Simulation summary

At the PBEsol ΔSCF on r2SCAN+rVV10 geometries level, a surface Ta atom (bonded to 5 N, and to F of the adsorbate; 0.6 Å below the adsorbate-free surface's top heavy atom; one of 3 alike) beside intact adsorbed WF6 on clean c-TaN(100) with a distorted structure (coverage 0.65 × 10¹⁴ cm⁻²) (remark: its lab check passed, but had no case like this; the thin slab distorts; the surface is metastable, as it has a lower form; a lower magnetic state wasn't used; the slab is probably too thin, so it may be 0.4 eV off; a bond of the surface opens) shows a Ta 4f7/2 chemical shift referenced to the substrate's own Ta 4f7/2 line of 0.04 eV.